(010) monoclinic ZnCdMg2O4 surface (space group Cm, no. 8), t_film = 8.3 Å / r2SCAN+rVV10 / EA: 3.74 eV
orthorhombic MnV2Ti (space group Immm, no. 71) / LDA / electronic density of states near the Fermi level (within about 0.4 eV): 1.048 states/eV per atom